Simulation summary

Task: estimate the HSE06@PBE result for the (110) surface of Rb<sub>3</sub>BrI<sub>2</sub> (space group P4/mmm, #123) (t<sub>film</sub> = 6.0 Å).
Answer: electron affinity 1.47 eV